Simulation summary

| Compound | Case | Functional | Remark | Result |
|---|---|---|---|---|
| isolated neutral He–Rb atom pair | lowest-lying state found, measured from the free-atom dissociation limit | scalar-relativistic r2SCAN | not checked against measurements | interaction energy (2.2 Å apart) 0.478 eV; interaction energy (2.4 Å apart) 0.280 eV; interaction energy (2.6 Å apart) 0.182 eV; interaction energy (2.8 Å apart) 0.130 eV; interaction energy (3 Å apart) 0.099 eV; interaction energy (3.25 Å apart) 0.074 eV |
| isolated neutral V–Se atom pair | lowest-lying state found, measured from the free-atom dissociation limit | scalar-relativistic Hartree-Fock | not checked against measurements | interaction energy (0.25 Å apart) 8365.7 eV; interaction energy (0.3 Å apart) 5454.7 eV; interaction energy (0.35 Å apart) 3772.5 eV; interaction energy (0.4 Å apart) 2618.1 eV; interaction energy (0.45 Å apart) 1821.6 eV; interaction energy (0.5 Å apart) 1305.6 eV |